| compound | case | theory | remark | change in vacuum level on adsorption (after minus before) [eV] |
|---|---|---|---|---|
| β-Ga2O3 (010) surface without adsorbates | reacted AlMe2Cl (split into CH3AlCl (on Ga and O) and CH3 (on Ga)), adsorbate coverage of 0.73 per nm² | r2SCAN on r2SCAN+rVV10 geometries | the surface is metastable, as it has a lower form; other products may be lower | -0.21 |
| Ge(100)-(2×1) with every dimer capped by one OH and one H, the OH groups aligned on one side of the row | reacted Si2H6 (split into H3OSi (with OH from the slab, on Ge) and H4Si (with no bond to the surface)), adsorbate coverage of 0.78 per nm² | r2SCAN on r2SCAN+rVV10 geometries | other products may be lower | 0.10 |
| α-cristobalite SiO2(101) with 2.4 OSiMe3 and 2.4 OH per nm² | intact adsorbed EtCOOH, coverage 0.61 per nm² | r2SCAN on r2SCAN+rVV10 geometries | one of several forms of this termination; at best metastable, as a reacted form is lower | -0.15 |
| hydroxyl-terminated hexagonal La2O3(0001) with a surface OH density of 10.0 nm⁻² | adsorbed product of the step O-H* + O-AlEt2* → (O)2AlEt* + C2H6 (earlier: AlEt3 monomer binds at O-H and loses Et as C2H6), adsorbate coverage of 0.83 per nm² | r2SCAN on r2SCAN+rVV10 geometries | one of several forms of this termination; the surface is metastable, as it has a lower form; the product may have lower forms | 0.64 |